The (0001) surface of RbSn3 (P63/mmc) (5.4 Å film) was studied in PBEsol, where its ionization potential equals 3.48 eV.
A nanosheet of Ga4 Se3 Te1 was studied in PBEsol (remark: doubtful), where its ionization potential equals 5.58 eV.
A nanosheet of CdZnCl4 (cadmium zinc chloride) (C2/m) (2 layers) was studied in PBEsol+D3(BJ), where its ionization potential equals 7.93 eV.
Within revPBE, the (010) surface of TiSiO4 (Cmmm) (12.7 Å film) is found to have an ionization potential of 7.50 eV.
Within r2SCAN+D3(BJ), a nanosheet of In2 S1 Se1 (P3m1) (3 layers) (remark: doubtful) is found to have an ionization potential of 6.07 eV.
The (010) surface plane of MgSn2O3 (magnesium tin oxide) (P21/m) (8.0 Å film) was studied in PBEsol, where its ionization potential equals 4.62 eV.
The (010) surface plane of InGa3As4 (indium gallium arsenide) (Cm) (4.1 Å film) was studied in PBE, where its ionization potential equals 5.37 eV.
A nanosheet of Ge2 S7 Se1 Sn2 was studied in PBE (remark: doubtful), where its ionization potential equals 6.41 eV.
Within PBEsol, the (010) surface of MgSnO2 (P21/m) (3.5 Å film) is found to have an ionization potential of 4.77 eV.
Within vdW-DF-cx, a nanosheet of 2H-WSSe (2 layers) (remark: doubtful) is found to have an ionization potential of 4.48 eV.
The (010) surface of monoclinic LiYO2 (P21/c) (15.2 Å film) was studied in PBEsol, where its ionization potential equals 4.56 eV.
A thin (100)-oriented layer of NaZnSb (sodium zinc antimonide) (about 9 Å thick, with Sn for the outermost Zn) was studied in LDA, where its ionization potential equals 3.91 eV.
Within HSEsol, the (10-10) wurtzite indium nitride surface (6.1 Å film) is found to have an ionization potential of 5.83 eV.
the (11-20) Ge2 Si1 Sn1 surface (R3m) (4.2 Å film, hydrogen-capped) was studied in PBE, where its ionization potential equals 5.01 eV.
A nanosheet of In1 Sb1 Se3 was studied in PBEsol (remark: doubtful), where its ionization potential equals 5.79 eV.
Within revPBE, the (010) Al3 As1 P1 Sb1 surface (Cm) (4.1 Å film) is found to have an ionization potential of 5.32 eV.